Simulation summary

Within revTPSS, In2Ge2ScGaSe6 (C2) (remark: doubtful: it includes the strain energy of another functional's geometry) is found to have a formation energy of -0.6 eV/atom. Ta3Si2 (P4/mbm) was studied in rMS-RPBEl, where its density of states within about 0.4 eV of the Fermi level equals 0.517 states/eV per atom.